Crystal	Symmetry	Case	Theory	Result
YbNaFr₂Cl₆	Fm-3m, no. 225	-	r²SCAN+rVV10	chlorine electric field gradient (V_zz) 4.43 ×10²¹ V/m²; EFG asymmetry parameter η at the Cl site 0.15; absolute value of the nuclear quadrupole coupling constant of chlorine 8.75 MHz; highest zero-field quadrupole resonance frequency of the Cl nuclei 4.39 MHz
PtRh₆Ni₈	P-1, no. 2	-	r²SCAN	Ni 3d PDOS per atom integrated over occupied states 8.7; centroid of the occupied Ni 3d PDOS (E_F = 0) -2.24 eV; Rh 4d PDOS per atom integrated over occupied states 8.3; centroid of the occupied Rh 4d PDOS (E_F = 0) -2.99 eV; Pt 5d PDOS per atom integrated over occupied states 8.9; centroid of the occupied Pt 5d PDOS (E_F = 0) -3.95 eV
Sc6Ni2Au	Immm	-	r²SCAN	ε′(633 nm) -3.5; ε_2 at 633 nm 17
GaTi₃CN	P-3m1, no. 164	-	r²SCAN	ε′(633 nm) 2.1; ε_2 at 633 nm 21
SrMgCr(PO4)2	P-1	-	HSE06	largest sphere-integrated Cr moment magnitude 3.06 μ_B
Cu₅Si₂S₇	Cc, no. 9	-	r²SCAN	PDOS(E_F) of copper 3d orbitals per eV per atom of Cu 0.73; PDOS(E_F) of silicon 3p orbitals per eV per atom of Si 0.061; PDOS(E_F) of sulfur 3p orbitals per eV per atom of S 0.48
Gd3SbO3	C2/m	121Sb Mössbauer spectrum	r²SCAN	Sb Mössbauer isomer shift with respect to InSb 1.37 mm/s; Sb Mössbauer quadrupole coupling constant e²qQ -1.41 mm/s; antimony electric field gradient (V_zz) 3.22 ×10²¹ V/m²; EFG asymmetry parameter η at the Sb site 0.80
CsNa₂Y₂BO₁₁P₂	Cmcm, no. 63	-	HSE06	calculated band gap 6.75 eV
yttrium oxyiodide (YOI)	P4/nmm, no. 129	-	r²SCAN + SOC	energy separation of the spin-split valence bands 0.00 meV; linear-in-k valence-band spin-splitting parameter 0.00 eV Å; CB spin splitting 0.00 meV; linear spin-splitting coefficient of the conduction band 0.00 eV Å
IrSc₆Te₂	P-62m, no. 189	-	r²SCAN	local magnetic moment on Ir 0.04 μ_B
Tl3Sr2US6	C2/m	-	r²SCAN+rVV10	electron effective mass m* 5.20 m₀
Sc3Au4Si4	Immm	-	r²SCAN	DOS(E_F) (with SOC) 0.23 per eV per atom